Simulation summary

monoclinic HfO2 in P21/c, vacancy of O, on the O site with 4 Hf neighbours at a mean 2.20 Å, net spin 1 μB at charge -1 and 2 μB at charge -2 | r2SCAN meta-GGA (remark: the spin is unsure; one charge would lose its carrier to a band; from an extrapolated curve; such barriers missed their lab check, and real ones can be far lower) | classical activation energy for electron capture at charge -1, from the CC diagram 0.24 eV | ΔEb for e⁻ capture (Marcus), initial charge state -1 0.24 eV